First-principles data

Ni3BaAs3 in Pm-3n by r²SCAN => crystallographic density Dx 6.51 g/cm^3, energy above the convex hull of competing phases 65 meV per atom, cohesive energy 4.08 eV per atom, density of states at the Fermi level 0.71 per eV per atom